DFT results

Within r2SCAN+rVV10, MoSn2S2Se4 (space group C2/m) is found to have a mass per unit volume of 5.475 g/cm3, an avg. NN distance rNN of 2.585 Å, an a-axis length of 13.67 Å, a lattice parameter b of 3.643 Å, a cell length c of 8.950 Å and a β angle of the conventional unit cell of 103.8 °.
DyRbSe2 (space group R-3m) was studied in GGA-PBEsol, where its mass per unit volume equals 5.683 g/cm3, its avg. NN distance rNN equals 2.994 Å, its a-axis length equals 4.176 Å, its cell length c equals 23.56 Å and its average of the 6 shortest interatomic distances from the Rb site equals 3.391 Å.
Within r2SCAN meta-GGA, the Ir-Hg-Al compound Ir4HgAl3 (space group P4/mmm) is found to have a mass per unit volume of 15.06 g/cm3, an avg. NN distance rNN of 2.626 Å, an a-axis length of 4.277 Å, a cell length c of 6.333 Å and a mean first-shell distance ⟨R⟩ for the Al site of 2.725 Å.
InAl2GaAs2P2 (space group Cm) was studied in r2SCAN meta-GGA, where its mass per unit volume equals 4.090 g/cm3, its avg. NN distance rNN equals 2.418 Å, its a-axis length equals 14.91 Å, its lattice parameter b equals 3.992 Å, its cell length c equals 6.932 Å and its β angle of the conventional unit cell equals 117.6 °.